- cubic silver selenide (Ag2Se) (Pn-3m, No. 224): DFT (PBEsol) conduction-band effective mass 0.26 m_e [expt.: Ag2Se (P212121): electron mass 0.19 m_e (in equilibrium with silver)]
- tetragonal Ge2Sn3ZnO6 (P4mm, No. 99), at 1 GPa: rVV10 conduction-band effective mass 0.41 m_e
- rhombohedral magnesium aluminum sulfide (MgAl2S4) (R-3m, No. 166): r2SCAN+rVV10 conduction-band effective mass 0.47 m_e
- orthorhombic GaAl5P5As (Pmm2, No. 25), +2.25% shear strain between [001] and [010]: DFT (r2SCAN) conduction-band effective mass 0.32 m_e
- monoclinic FeCuBr2I2 (C2, No. 5): r2SCAN+rVV10 conduction-band effective mass 5.01 m_e
- TlAlF6 (R-3): vdW-DF-cx conduction-band effective mass 0.67 m_e
- orthorhombic tin zirconium oxide (SnZrO3) (Amm2, No. 38), -0.5% biaxial strain in the (010) plane: LMBJ conduction-band effective mass 0.42 m_e
- orthorhombic intermetallic CsKCdPb (Ama2, No. 40): TASK conduction-band effective mass 0.59 m_e
- La3CuGeS7 (P63), on the lattice of La3CuPbS7: DFT (r2SCAN) conduction-band effective mass 0.85 m_e
- triclinic C6H16Al2Cl4N2 (P-1, No. 2): r2SCAN+D3(BJ) conduction-band effective mass 1.00 m_e
- wurtz-stannite GaCd2AgS4: DFT (PBEsol) conduction-band effective mass 0.13 m_e
- monoclinic calcium magnesium selenide (CaMg5Se6) (C2/m, No. 12): WC conduction-band effective mass 0.34 m_e
- monoclinic beryllium zinc cadmium sulfide (Be2ZnCd5S8) (C2, No. 5): DFT (r2SCAN) conduction-band effective mass 0.21 m_e
- triclinic C18H18Br2N2O2 (P-1, No. 2), at 2 GPa: mTASK (remark: doubtful) conduction-band effective mass 3.46 m_e
- monoclinic zinc cadmium tin oxide (ZnCdSn4O6) (Pm, No. 6): DFT (r2SCAN) conduction-band effective mass 0.86 m_e
- CdSiP2 (I-42d): DFT (PBEsol) conduction-band effective mass 0.34 m_e
- rhombohedral gallium aluminum nitride (Ga4Al3N7) (R3m, No. 160): HSEsol conduction-band effective mass 0.35 m_e
- monoclinic ZnCu2SiS2Te2 (C2, No. 5): DFT (PBEsol) conduction-band effective mass 0.13 m_e
- hexagonal tin magnesium fluoride (SnMg2F6) (P-62m, No. 189): DFT-LDA conduction-band effective mass 0.60 m_e
- trigonal Zn6Mg2S5Se3 (P3m1, No. 156): DFT (PBEsol) conduction-band effective mass 0.16 m_e
- triclinic calcium titanium nitride (Ca4TiN4) (P-1, No. 2): DFT (r2SCAN) conduction-band effective mass 0.54 m_e
- trigonal magnesium lead chloride (Mg2PbCl6) (P-31m, No. 162), -1.5% biaxial strain in the (0001) plane: DFT (r2SCAN) conduction-band effective mass 0.88 m_e
- cubic BAs: DFT (r2SCAN) conduction-band effective mass 0.29 m_e
- CuNCO (P21/m), -0.75% biaxial strain in the (001) plane: r2SCAN+D3(BJ) conduction-band effective mass 1.24 m_e